Calculated properties

crystal; space group; case; functional; lowest ω_opt(Γ) (< 0 if imaginary) [cm^-1]
Sr3PtO4; I4/mmm, no. 139; keeping the Ba3PtO4 lattice; HSE06 hybrid DFT; -128.9